{"compound": "the reaction RuO(EtCp)* → Ru(EtCp)* + O* on Ru(10-11)", "method": "rev-vdW-DF2", "Ru–O distance in the transition state, breaking bond [Å]": 2.46, "imaginary frequency of the transition state (magnitude, rigid slab) [1/cm]": 133, "net charge on the adsorbate at the saddle point (Bader partitioning) [e]": -0.59, "ZPE correction to E_a,fwd [eV]": -0.02}